DFT results

| Formula | Symmetry | Case | Theory | Workfunction [eV] |
|---|---|---|---|---|
| NiSn intermetallic | P6/mmm | (10-11) surface, 8.3 Å film | r²SCAN+rVV10 | 4.76 |
| Po | Pm-3m | (110) surface, 11.7 Å film | r²SCAN+SOC | 4.39 |
| YScAsTe | R3m | (11-20) surface, 10.0 Å film | optPBE-vdW | 3.74 |
| Zn2In3 intermetallic | P4/mbm | (100) surface, 10.8 Å film | HSE06 hybrid DFT | 4.10 |
| LiSnS2 (lithium tin sulfide) | R-3m | (11-20) surface, 9.4 Å film | DFT (PBEsol) | 4.58 |
| MgCoAs | Pnma | (010) surface, 7.9 Å film | r²SCAN-L | 4.24 |
| YPtSn | P-62m | (10-10) surface, 12.9 Å film | SOGGA | 3.33 |
| YScAu2Ge2 (yttrium scandium gold germanide) | P3m1 | (11-20) surface, 8.7 Å film | DFT (PBEsol) | 4.16 |